First-principles data

Q: What does vdW-DF-C09 give for a 2D sheet of rhombohedral ScSbSeTe2 (R3m, rhombohedral) (number of layers: 1)?
A: The formation energy is -0.72 eV/atom.

Q: What does SevenNet-l3i5 (machine-learned potential) give for rhombohedral Mg2TiGeO6 (R3, rhombohedral)?
A: The formation energy is -2.52 eV/atom.

Q: What does PBEsol give for monoclinic Ge3Sn5 (Cm, monoclinic)?
A: The formation energy is 0.03 eV/atom.

Task: estimate the revPBE+D3 result for rhombohedral SiGe5N8 (R-3m, rhombohedral) (remark: doubtful: it includes the strain energy of another functional's geometry).
Answer: formation energy -0.09 eV/atom

Task: estimate the PBE+D3 result for orthorhombic SiC2O6 (C222, orthorhombic) (remark: doubtful: it includes the strain energy of another functional's geometry).
Answer: formation energy -1.36 eV/atom

Q: What does PBE+D3(BJ) give for monoclinic Hf3TiSe8 (C2/m, monoclinic)?
A: The formation energy is -1.26 eV/atom.

Task: estimate the PBE result for beta-MoNi4 (remark: doubtful: it includes the strain energy of another functional's geometry).
Answer: formation energy -0.07 eV/atom

Q: What does PET-OMAD-S (machine-learned potential) give for orthorhombic Cd2HgSSe2 (Imm2, orthorhombic)?
A: The formation energy is -0.45 eV/atom.

Q: What does TPSS give for α-quartz GeO2 (P3121) (remark: doubtful: it includes the strain energy of another functional's geometry)?
A: The formation energy is -1.55 eV/atom.
Measurements on GeO2 (P3121) find a formation enthalpy of -540.1 kJ/mol (quartz form, 298 K).

Task: estimate the PET-MAD-S 1.6 (machine-learned potential) result for orthorhombic Al4As3Sb (Amm2, orthorhombic).
Answer: formation energy -0.49 eV/atom

Q: What does LDA give for Hf3Zr2S9Se (Cm) (remark: doubtful: it includes the strain energy of another functional's geometry)?
A: The formation energy is -1.76 eV/atom.

Task: estimate the PBE+rVV10L result for a sheet of Sb2Se3 (Pnma) (1 layer) (remark: doubtful: it includes the strain energy of another functional's geometry).
Answer: formation energy -0.17 eV/atom

Q: What does rev-vdW-DF2 give for a 2D sheet of rhombohedral Ti2Te2P (R-3m, rhombohedral) (number of layers: 1)?
A: The formation energy is -0.89 eV/atom.

Task: estimate the r²SCAN+rVV10+SOC result for monoclinic BiSbTe3 (P2/m, monoclinic) (remark: doubtful: it includes the strain energy of another functional's geometry).
Answer: formation energy -0.15 eV/atom

Q: What does r2SCAN give for trigonal Pt3Se4Te2 (P3m1, trigonal) (remark: doubtful: it includes the strain energy of another functional's geometry)?
A: The formation energy is -0.40 eV/atom.

Task: estimate the r²SCAN+rVV10 result for a 2D sheet of monoclinic Ge2BiSb3Te8 (Cm, monoclinic) (number of layers: 1) (remark: doubtful: it includes the strain energy of another functional's geometry).
Answer: formation energy -0.08 eV/atom

Q: What does PBE give for YSc2Al2N5 (C2/m)?
A: The formation energy is -1.44 eV/atom.

Q: What does PBEsol give for tetragonal HfTi3O8 (I-42m, tetragonal)?
A: The formation energy is -3.14 eV/atom.

Q: What does PBE give for triclinic Li8SeS3O16 (P1, triclinic) (remark: doubtful: it includes the strain energy of another functional's geometry)?
A: The formation energy is -1.64 eV/atom.

Q: What does r2SCAN give for a sheet of Y4C4IBr3 (remark: doubtful: it includes the strain energy of another functional's geometry)?
A: The formation energy is -1.34 eV/atom.

Task: estimate the r2SCAN result for ZrSnGeSiO8 (P-1).
Answer: formation energy -2.47 eV/atom

Task: estimate the LDA result for SC16 GaAs (Pa-3).
Answer: formation energy -0.20 eV/atom
Measurements on GaAs (cubic, F-43m) find a formation enthalpy of -72 kJ/mol.

Q: What does PBE give for orthorhombic Pb4Zr2HfTiO12 (Amm2, orthorhombic) (remark: doubtful: it includes the strain energy of another functional's geometry)?
A: The formation energy is -2.40 eV/atom.

Task: estimate the rev-vdW-DF2 result for monoclinic WMo3TeS4Se3 (Pm, monoclinic).
Answer: formation energy -0.77 eV/atom